First-principles data

Formula & Space group & System & Method & Remark & Result \\
\hline
HfZrAg & No. 107 & (100) slab, 6.4 Å film & r²SCAN & - & average DOS within approximately ±0.2 eV of the Fermi level 1.127 states/eV per atom \\
In$_{3}$GaSe$_{2}$S$_{2}$ & No. 156 & neutral indium-site vacancy (V$_\text{In}$) (site 5 of 6), 48-atom cell & MS0 & doubtful & total spin moment per cell 1.011 Bohr magnetons \\
MnNi4Ge & - & (100) film, about 11 Å thick (on the ordered crystal's own axes), with Pd for the outermost Ni & r²SCAN & - & net magnetic moment μ 0.79 μB per atom \\
RuCu2O5 & C2/m & neutral O vacancy (4-fold site), 32-atom cell & r²SCAN & - & average displacement of first-nearest-neighbor atoms away from the defect site 0.121 Å; maximum host-atom displacement Δr$_{max}$ 0.555 Å \\
In$_{2}$Sb$_{2}$TeS$_{5}$ & No. 8 & - & HSE06+D3(BJ) & - & mean atomic volume 24.0 Å³/atom \\
Sr4Pt3P & Pmm2 & Hf substituting for Sr (next to 4 P and 3 Pt), 1 in 16 & r²SCAN & doubtful: the result may have an error that comes from the set-up or the analysis & average bond length at the dopant site (7 nearest neighbors) 2.938 Å \\
RuPt & No. 187 & (11$\bar{2}$0) slab, 6.9 Å film & rMS-RPBEl & - & specific surface energy 2.54 J m⁻² \\
La$_{3}$SnO$_{3}$ & No. 12 & tin-site bismuth (Bi$_\text{Sn}$), 1 in 4 & PET-OMat-S (machine-learned potential) & - & substitution energy E$_{sub}$ -0.54 eV \\
InGa$_{6}$AlN$_{8}$ & No. 115 & neutral gallium-site vacancy (V$_\text{Ga}$) (site 2 of 2), 32-atom cell, from the pure elements & r²SCAN & - & energy of formation 7.18 eV \\
Rh2O3(II)-type Ga$_{2}$O$_{3}$ & - & (010) slab, 10.0 Å film & GGA-PBEsol & - & specific surface energy 1.61 J m⁻² \\
LaIr2GeP & P4/nmm & - & PET-OMat-S (machine-learned potential) & - & elastic stiffness coefficient c$_{44}$ 84.30 GPa; Poisson's ratio (Hill) 0.322; longitudinal wave velocity of the polycrystalline aggregate 4.634 km s⁻¹; polycrystalline shear wave velocity 2.375 km s⁻¹; elastic-constant Debye temperature T$_{D}$ 302.9 K \\
CoPS & No. 14 & (010) slab, 13.4 Å film & r²SCAN+rVV10 & - & electron affinity (EA) 4.91 eV \\